{"formula": "I-adsorbed Ge(100) (θ = 1.6 I/nm², clean starting surface: p(2×2), buckled dimers)", "case": "reaction I(g) → I(surface), 1.28 nm² cell", "xc": "rev-vdW-DF2//r2SCAN+rVV10", "remark": "r2SCAN+rVV10 missed its lab check on metals", "mean reaction energy between zero coverage and this coverage [eV]": -2.60}